DFT results

Compound & Symmetry & Case & Theory & Result \\
\hline
Ba$_2$Al$_3$Ag & R$\bar{3}$m & - & rVV10 & electronic density of states near the Fermi level (within about 0.2 eV) 0.570 states/eV per atom \\
CoGe2 & Pnnm & - & PET-OMat-S (machine-learned potential) & volume per atom 15 A^3/atom \\
Ge$_5$Si & P3m1 & -0.8% strain applied along the [0001] axis & LDA & calculated direct gap E$_g$,dir 0.263 eV \\
CaAg$_2$Se$_4$ & I4$_1$/a & - & PET-OMAD-S (machine-learned potential) & ΔH$_f$ -0.5 eV per atom \\